Simulation summary

Within r2SCAN+U, Na4CoTeO6 (P2/c) (at 300 K) is found to have an a-axis lattice thermal conductivity of a single 100 nm grain of 2.6 W/mK, a phonon thermal conductivity in the b direction inside one 100 nm grain of 2.0 W/mK and a κL ∥ c (within one 100 nm grain) of 3.1 W/mK.

Within HSE06 with spin–orbit coupling, holes in ZnMoTeO6 (P21212) is found to have a Seebeck coefficient at 600 K and a carrier concentration of 1e+18 cm⁻³ of 824 uV/K, a Seebeck coefficient at 600 K and a carrier concentration of 1e+19 cm⁻³ of 626 uV/K, a Seebeck coefficient at 600 K and a carrier concentration of 1e+20 cm⁻³ of 428 uV/K and a Seebeck coefficient at 600 K and a carrier concentration of 1e+21 cm⁻³ of 230 uV/K.

Zn₇CaO₈ (P3m1, No. 156) was studied in HSE06, where its ε∞ equals 3.67, its refractive index equals 1.92, its double refraction equals 0.006, its reflectance R (hν < Eg) equals 0.099 and its αel equals 22.3 Å³ per formula unit.

Within r2SCAN with spin–orbit coupling, TiCu₄Se₄ (I4̄2m, No. 121) (remark: The undoped crystal's own electrons and holes change the coefficient by 10 μV/K or more up to 10¹⁸ per cm³ at 900 K, and the second set's often at heavier doping and lower temperature too. Those values hang on the gap, and on giving electrons and holes the same relaxation time. r2SCAN usually makes a gap too narrow. HSE06 gives these bands a gap of 2.05 eV) is found to have an intrinsic charge-carrier density (ni, 900 K) of 1.6e+17 cm^-3.

olivine-type lithium cobalt phosphate was studied in r2SCAN+U and HSE06, where its centre of the most intense infrared absorption band equals 934 cm-1, its band strength A of the most intense IR absorption equals 881 km/mol, its sum of IR intensities equals 4280 km/mol and its maximum polar-mode LO frequency ωLO equals 1176 cm-1.

Within r2SCAN and r2SCAN+rVV10, InBiSe₃ (Cmc2₁, No. 36) is found to have a maximum Pockels coefficient r_max of 14.2 pm/V, a (n³r)_max of 496 pm/V and a max. EO figure of merit n³r/εr (εr parallel to the field) of 16.7 pm/V.

Within r2SCAN and r2SCAN+rVV10, GaZn₂CuTe₄ (I4̄2m, No. 121) (remark: signs depend on the cell's orientation) is found to have an optical-phonon contribution to the Pockels tensor element r63 of -0.25 pm/V and an optical-phonon contribution to the Pockels tensor element r41 of -0.07 pm/V.

Within HSE06, CrPdF₆ (P1̄, No. 2) is found to have an ε∞ of 3.44, a refractive index of 1.85, a double refraction of 0.083, a reflectance R (hν < Eg) of 0.090 and an αel of 10.3 Å³ per formula unit.